Simulation summary

- CoNi$_2$Pt$_2$Si$_4$ (space group P3m1, trigonal): PBEsol E$_{form}$ -0.38 eV/atom
- 6H-CSi, started as P63mc: PBE (remark: doubtful: it includes the strain energy of another functional's geometry) E$_{form}$ -0.24 eV/atom [experiment: formation enthalpy = -65.2 kJ/mol (6H, 298 K)]
- La$_2$O$_5$SeTi$_2$ (space group P4/mmm, tetragonal): LAK (remark: doubtful: it includes the strain energy of another functional's geometry) E$_{form}$ -3.06 eV/atom
- NbS$_8$Sn$_3$ (space group R$\bar{3}$m, rhombohedral): PW91 (remark: doubtful: it includes the strain energy of another functional's geometry) E$_{form}$ -0.48 eV/atom
- Ge3Si2C (space group P3m1): LDA (remark: doubtful: it includes the strain energy of another functional's geometry) E$_{form}$ 0.36 eV/atom
- C$_2$GeRe$_4$SiY$_2$ (space group Amm2, orthorhombic): WC (remark: doubtful: it includes the strain energy of another functional's geometry) E$_{form}$ -0.40 eV/atom
- rock-salt OZn (space group Fm$\bar{3}$m, cubic): SevenNet-0 (machine-learned potential) (remark: doubtful: it includes the strain energy of another functional's geometry) E$_{form}$ -1.33 eV/atom [experiment: OZn (zincite, P63mc): formation enthalpy = -348.28 kJ/mol (298 K)]
- ordered Ga$_{0.5}$Al$_{0.5}$N (space group C2/m, monoclinic): PBEsol E$_{form}$ -0.74 eV/atom
- Pd2GeSi (space group P4/mmm): PBE (remark: doubtful: it includes the strain energy of another functional's geometry) E$_{form}$ -0.27 eV/atom
- CaO$_6$SiV$_2$ (space group C2, monoclinic): PBE+U E$_{form}$ -2.95 eV/atom
- ClHg$_2$P (space group R3m, rhombohedral): PBE (remark: doubtful: it includes the strain energy of another functional's geometry) E$_{form}$ -0.16 eV/atom
- NiPdRu$_2$Si$_8$ (space group P2/m, monoclinic): LDA (remark: doubtful: it includes the strain energy of another functional's geometry) E$_{form}$ -0.37 eV/atom
- TaNbSi2C4 (space group P3m1), P3m1 order with 20% unlike pairs: LDA (remark: doubtful: it includes the strain energy of another functional's geometry) E$_{form}$ 0.02 eV/atom
- CdMg$_2$Tl (space group F$\bar{4}$3m, cubic): PBEsol+D3(BJ)-ATM E$_{form}$ 0.03 eV/atom
- CrHfN$_3$Zr (space group I4mm, tetragonal): WC (remark: doubtful: it includes the strain energy of another functional's geometry) E$_{form}$ -1.43 eV/atom
- K$_2$LiTe$_3$ (space group Cmcm, orthorhombic): PBEsol E$_{form}$ -0.74 eV/atom
- Cd$_2$PbS$_4$Sn (space group Cmmm, orthorhombic): r2SCAN+SOC (remark: doubtful: it includes the strain energy of another functional's geometry) E$_{form}$ -0.56 eV/atom
- NW (space group P6$_3$mc, hexagonal): r2SCAN+SOC E$_{form}$ -0.11 eV/atom [experiment: NW (δ, WC-type, P-6m2): formation enthalpy = -24.5 kJ/mol, or -0.127 eV/atom (298 K)]
- MgCdZnS3 (space group P3m1): PET-OMAD-S+D3(BJ) (machine-learned potential) E$_{form}$ -0.99 eV/atom
- CoPt$_2$Si$_6$ (space group P$\bar{3}$m1, trigonal): LDA (remark: doubtful: it includes the strain energy of another functional's geometry) E$_{form}$ -0.54 eV/atom
- EuPt4C (space group Pnma): PBE+U E$_{form}$ -0.24 eV/atom
- In$_6$Se$_7$ (space group P2$_1$/m, monoclinic): PET-OMat-S (machine-learned potential) E$_{form}$ -0.49 eV/atom
- O$_9$Pb$_3$SnTi$_2$ (space group Pmm2, orthorhombic): SevenNet-l3i5 (machine-learned potential) E$_{form}$ -2.01 eV/atom
- SeSnTeZn (space group Pm, monoclinic): PET-OMat-S (machine-learned potential) E$_{form}$ -0.35 eV/atom
- Pb2ZnI6 (space group P3m1): LDA E$_{form}$ -0.94 eV/atom
- Ti2CuAl (space group P4/mmm): PBEsol E$_{form}$ -0.25 eV/atom
- O$_2$Sn (space group C222$_1$, orthorhombic): PBE E$_{form}$ -1.26 eV/atom [experiment: O2Sn (P42/mnm): formation enthalpy = -577.6 kJ/mol (298 K)]
- AlB$_2$GaN$_4$ (space group P3m1, trigonal): SevenNet-0 (machine-learned potential) E$_{form}$ -0.75 eV/atom
- ordered MoS$_{1.5}$Se$_{0.5}$ (space group P2$_1$/m, monoclinic): r2SCAN+rVV10 (remark: doubtful: it includes the strain energy of another functional's geometry) E$_{form}$ -0.97 eV/atom
- GeYSb3Te7 (space group P3m1): rev-vdW-DF2 E$_{form}$ -0.38 eV/atom
- BaMnO$_4$Sc (space group Pnma, orthorhombic): PBE+U E$_{form}$ -2.88 eV/atom
- ordered Hg$_{0.5}$Zn$_{0.5}$Te (space group P3m1, trigonal): r2SCAN+D3(BJ) (remark: doubtful: it includes the strain energy of another functional's geometry) E$_{form}$ -0.34 eV/atom